DFT results

Crystal & Symmetry & System & Theory & Remark & Surface energy [J/m2] \\
\hline
monoclinic Fr$_5$Br$_2$I$_3$ & C2/m & (110) facet, slab thickness = 10.1 Å & r²SCAN+D3(BJ)-ATM & - & 0.24 \\
hexagonal NbMoN$_2$ & P6$_3$/mmc & (11-20) facet, slab thickness = 7.2 Å & r2SCAN & - & 2.83 \\
tetragonal TiTa & P4/nmm & (100) facet, slab thickness = 8.2 Å & HSE06 & doubtful: it includes the strain energy of another functional's geometry & 2.01 \\
orthorhombic LaYIrGa & Amm2 & (010) facet, slab thickness = 6.2 Å & r2SCAN & - & 1.06 \\